Compound, Functional, Shortest bond from adsorbate Mo to surface Si [Å], Shortest bond from adsorbate Mo to surface Mo [Å], Shortest bond from adsorbate N to surface Mo [Å], Mo-C bond length within the adsorbate [Å], Longest C-H bond length within the adsorbate [Å], Mo-N bond length within the adsorbate [Å]
Mo(CH₃NCH₂) adsorbate on a Mo/Si-terminated (110) slab of tetragonal MoSi₂, rev-vdW-DF2, 2.31, 2.66, 2.18, 2.17, 1.11, 2.18